DFT results

| Crystal | Symmetry | Case | Method | γ_surf [J/m2] |
|---|---|---|---|---|
| zircon-type YAsO4 | I41/amd | (310) surface | DFT-r2SCAN | 0.88 |
| Ag10CaZn2(021) slab | Fmmm | - | DFT-r2SCAN | 0.98 |
| InGaBi2 | I-42d | (101) surface | DFT-PBEsol | 0.40 |
| RbScF4 | Pmmn | (001) surface | r2SCAN+rVV10 | 0.41 |
| Bi4Se2Te(0001) slab | R-3m | - | r2SCAN+D4 | 0.19 |
| Ca2CrNbO6(11-1) slab | P21/c | - | r2SCAN+U | 1.43 |
| FeNb8(001) slab | Fmmm | no spin | DFT-r2SCAN | 2.30 |
| iron oxyfluoride (FeOF) | P42/m | (130) face | r2SCAN+U | 0.56 |